HSE06 predicts that Rb2FeRuO6 (space group R3m) has a magnetization M of 0.20 μ_B/atom.
PBEsol gives NbRhCo2 (space group P4/mmm) (remark: without LO-TO splitting) a maximum zone-center phonon frequency (no LO-TO splitting) of 253 cm-1.